Within hybrid DFT (HSE06), Cu₂Ba₂PAs in No. 187 (+3% biaxial strain in the (10-10) plane, other dimensions held) is found to have a N(E) within ~0.2 eV of E_F of 0.030 states/eV per atom.

NiPd₄Co₅ in No. 156 (+2% uniaxial strain along [1-100], other dimensions held) was studied in DFT-PBEsol, where its N(E) within ~0.2 eV of E_F equals 1.022 states/eV per atom, its spin polarization around the Fermi energy equals -68.81 %, its highest spin moment of any atom equals 1.931 μ_B, its strain energy per atom equals 5.032 meV atom⁻¹ and its uniaxial stress (tension positive) equals 6.373 GPa.